transition-state theory on HSE06-D3(BJ)//r2SCAN+rVV10 run on methyl-functionalized amorphous SiO2 (model of SiOCH) with 2.8 Si-CH3/nm² and 1.4 OH/nm², reaction O-H* + Ru(EtCp)(NC4H4) → O-Ru(EtCp)* + pyrrole (Ru(EtCp)(NC4H4) = (ethylcyclopentadienyl)(pyrrolyl)ruthenium) at a full inhibitor layer of bis(dimethylamino)dimethylsilane (bound by SiMe2(NMe2)2 + H* → SiC4H12N* + C2H7N; 0.7 per nm²), 1.45 nm² slab cell, gas phase at 10 Pa (remark: not checked against measurements; from a constrained structure, not a true saddle; one patch of a glass that a learned potential made; the slab may have a lower form; the true top may be higher; with estimated vibrations) finished: log10 of the net rate per site in s⁻¹, ignoring competing reactions (150 °C) = -12.4, log10 of the net rate per site in s⁻¹, ignoring competing reactions (250 °C) = -9.4, log10 of the net rate per site in s⁻¹, ignoring competing reactions (350 °C) = -7.5